DFT results

We ran r2SCAN meta-GGA on orthorhombic NbAu2 [Immm, No. 71] and found that its formation enthalpy is -0.13 eV/atom.